DFT results

With hybrid DFT (HSE06), we obtain for SbCl4F (I-4) a HSE06 conduction-band complexity factor of 1.1, a HSE06 conduction-band effective mass in the light-mass direction of 0.40 m_0, a HSE06 electron effective mass along the heaviest direction of 1.03 m_0, a min[E_CB2(k) − E_CB1(k)] for k near the CBM (HSE06) of 1 eV, an assured electron Fermi-surface complexity factor Nv*K* at the HSE06 level of 1.1 and an assured electron DOS mass mde calculated with the HSE06 hybrid functional of 0.70 m_0.